Calculated properties

crystal; symmetry; system; theory; remark; defect formation enthalpy ΔH_f [eV]
Ba3In2WO9; P-3m1; neutral barium-site vacancy (site 2 of 2), 45-atom cell, from the pure elements; GGA-PBEsol; -; 8.13
Na2MnSnSe4; P-4; neutral sodium-site vacancy (site 1 of 2), 32-atom cell, from the pure elements; DFT-LDA; doubtful: it includes the strain energy of another functional's geometry; 2.51
SiBiTe3; -; neutral Te vacancy in a sheet, 30-atom cell, from the pure elements; MACE-MPA-0+D3(BJ) (machine-learned potential); -; 1.22
PtInF6; P-1; neutral platinum-site vacancy, 32-atom cell, from the pure elements; PET-MAD-S 1.6 (machine-learned potential); -; -0.18
K2TaNbO6; Imm2; neutral O vacancy (site 2 of 3), 30-atom cell, from the pure elements; DFT-LDA; doubtful: it includes the strain energy of another functional's geometry; 6.35
CdZn3S3Se; Pma2; neutral selenium-site vacancy, 32-atom cell, from the pure elements; HSE; doubtful: it includes the strain energy of another functional's geometry; 3.15
MgRu4FeGa2; P4/mmm; neutral magnesium-on-gallium antisite defect (8-fold site), 32-atom cell, from the pure elements; r²SCAN; "not the ground state; doubtful: it includes the strain energy of another functional's geometry"; 1.44
TiTaW2; P4mm; neutral titanium-site vacancy, 32-atom cell, from the pure elements; r²SCAN; -; 3.60
CaBi2ZrO6; R3; neutral oxygen-site vacancy (4-fold site), 30-atom cell, from the pure elements; SevenNet-0+D3(BJ) (machine-learned potential); -; 4.57
VAu3; I4/mmm; neutral vanadium-site vacancy, 32-atom cell, Au-rich; r²SCAN; -; 0.51
UCoGa5; P4/mmm; neutral Ga vacancy (12-fold site), 28-atom cell, from the pure elements; SevenNet-l3i5 (machine-learned potential); -; 1.54
MgSc6HfO12; C2; neutral hafnium-on-scandium antisite defect (site 2 of 4), 40-atom cell, from the pure elements; SevenNet-l3i5 (machine-learned potential); -; -0.13
Ta5V5Si6; Amm2; neutral N interstitial, 32-atom cell, from the pure elements; optPBE-vdW; doubtful: it includes the strain energy of another functional's geometry; -3.30
Ga3AlP2Sb2; Amm2; neutral aluminum-site vacancy, 32-atom cell, from the pure elements; GGA-PBEsol; -; 2.31
MgPb2S2Se; I4/mmm; neutral lead-site vacancy, 30-atom cell, from the pure elements; r²SCAN; -; 2.64
Sc2AgGa2; P4/mbm; neutral hydrogen interstitial, 30-atom cell, from the pure elements; DFT-LDA; doubtful: it includes the strain energy of another functional's geometry; -0.82